First-principles data

- otherwise clean Ge0.875Sn0.125(001)-(2×1) coherently strained to Ge (−1.9% strain), reaction H* + H* → H2(g) (recombinative desorption) at the two atoms of one dimer (Ge-H and Ge-H), A = 2.56 nm² per surface cell: transition-state theory on rev-vdW-DF2//r²SCAN+rVV10 (remark: r2SCAN+rVV10 missed its lab check on barriers; a higher saddle may lie on the way; one random arrangement of the alloy; other bonds change too; the surface rearranged as it relaxed) log10 of the rate constant of crossing the barrier in s⁻¹ (300 °C) -0.3, log10 of the rate constant of crossing the barrier in s⁻¹ (400 °C) 1.8, log10 of the rate constant of crossing the barrier in s⁻¹ (500 °C) 3.3
- polar orthorhombic (Pca21) HfO2 with Al on 12.5% of the cation sites, Ge on 6.25% of the cation sites and compensating vacancies on 3.12% of the O sites, stress-free, one quasi-random Hf26Al4Ge2O62 cell: r²SCAN+rVV10 (remark: the polar phase is strongly distorted) mean Bader charge of Al 2.60 e, mean Bader charge of Hf 2.72 e, mean Bader charge of Ge 2.49 e, mean Bader charge of O -1.39 e
- Pt(111) (clean surface), MoCl5 adsorbed on a full inhibitor layer of (dimethylamino)trimethylsilane (bound by SiMe3(NMe2) → SiC5H14N* + ½ H2; 1.8 per nm²), 1.67 nm² surface unit cell, gas-phase pressure of 10 Pa: transition-state theory on rev-vdW-DF2//r²SCAN+rVV10 (remark: not checked against measurements; its electronic state is in doubt; the inhibitors move aside, over an unknown barrier; with estimated vibrations) log10 of the equilibrium fractional coverage by the intact molecule, ignoring reactions (400 °C) -3.7
- antipolar orthorhombic ZrO2 (Pbca) with 12.5% of the cations replaced by Al and 6.25% of the anions by F, zero external stress, random alloy modelled by one Zr28Al4O60F4 SQS: HSE06 on r²SCAN+rVV10 geometries (remark: not checked against measurements) computed band gap (counting any defect levels) 5.33 eV